{"compound": "ScTiFe₃Re", "space_group": "R3m", "method": "DFT-r2SCAN", "remark": "not the ground state; doubtful", "density of states within about 0.4 eV of the Fermi energy [states/eV per atom]": 0.645, "spin polarization ratio near the Fermi energy [%]": 19.92, "max. Γ phonon freq. (computed cell) [1/cm]": 355.2, "maximum local spin moment [μB]": 2.459, "enthalpy of mixing ΔH_mix from the F4̄3m end members ScTiFe₄ and ScTiRe₄ [meV/atom]": 73.05}
{"compound": "Ac2AsH2Br", "space_group": "P-3m1", "method": "DFT-r2SCAN", "unit-cell parameter a [Å]": 4.331, "c-axis lattice parameter [Å]": 8.554, "density [g/cm³]": 7.300, "mean distance to the closest neighbouring atom [Å]": 2.743, "avg. distance from As to its 12 NNs [Å]": 3.254}
{"compound": "ZrTi₃N₄", "space_group": "I4/mmm", "method": "WC", "remark": "doubtful: it includes the strain energy of another functional's geometry", "heat of formation [eV per atom]": -2.11}
{"compound": "Ag₂MgZnAs₂", "space_group": "P4̄m2", "method": "DFT-r2SCAN", "average volume per atom [Å^3/atom]": 20.1}
{"compound": "BaSr₃Mg₂As₄", "space_group": "Cm", "system": "-0.75% uniaxial strain along [001]", "method": "DD-r²SCANH", "calculated energy gap [eV]": 2.08}
{"compound": "Ru₂GaAl", "space_group": "P4/mmm", "method": "DFT (LDA)", "density of states within about 0.2 eV of the Fermi energy [states/eV per atom]": 0.789, "Fermi velocity averaged over the Fermi surface [10⁵ m/s]": 4.735, "Voigt–Reuss–Hill shear modulus [GPa]": 113.9, "VRH Young's modulus [GPa]": 294.7, "elastic stiffness coefficient c11 [GPa]": 355.9, "elastic stiffness coefficient c12 [GPa]": 179.9}
{"compound": "2H-VSe₂", "method": "SCAN", "magnetization M [μ_B/atom]": 0.33}
{"compound": "Rh₅Pt", "space_group": "Cmmm", "method": "DFT-r2SCAN", "remark": "without LO-TO splitting", "highest-frequency Γ mode without LO–TO splitting [1/cm]": 230}
{"compound": "Sr₂HfSe₄", "space_group": "I4/mmm", "method": "WC", "remark": "doubtful: it includes the strain energy of another functional's geometry", "heat of formation [eV per atom]": -1.62}
{"compound": "NiCuSn₄", "space_group": "P4/mmm", "system": "+2.4% shear strain between [110] and [001]", "method": "DFT-r2SCAN", "remark": "without LO-TO splitting", "highest-frequency Γ mode without LO–TO splitting [1/cm]": 171}
{"compound": "ZnGa₂Te₄", "space_group": "R3̄m", "method": "rVV10", "average volume per atom [Å^3/atom]": 31.2}
{"compound": "Ag2CdSiS4", "space_group": "Pmn21", "system": "+2.4% biaxial strain in the (010) plane", "method": "DFT-PBEsol", "min. optical phonon freq. at Γ (imag. as negative) [1/cm]": 34.44}
{"compound": "Rb2YScSeS3", "space_group": "Pm", "method": "SevenNet-0 (machine-learned potential)", "heat of formation [eV per atom]": -1.76}
{"compound": "Nb₄Mo", "space_group": "I4/m", "system": "-1% biaxial strain in the (001) plane", "method": "DFT-r2SCAN", "density of states within about 0.2 eV of the Fermi energy [states/eV per atom]": 1.127, "total energy per atom referenced to zero strain [meV/atom]": 2.519, "average in-plane stress (σ_xx + σ_yy)/2 (tensile > 0) [GPa]": -2.389}
{"compound": "rock-salt BAs", "method": "RPA@r²SCAN", "E − E_ZB [meV/atom]": 1026}
{"compound": "Ru₅Ag₃", "space_group": "Amm2", "method": "DFT-r2SCAN", "density [g/cm³]": 11.31, "mean distance to the closest neighbouring atom [Å]": 2.501, "unit-cell parameter a [Å]": 4.439, "lattice parameter b [Å]": 5.472, "c-axis lattice parameter [Å]": 10.03, "mean distance d_avg of the 12 nearest atoms from the Ag site [Å]": 2.819}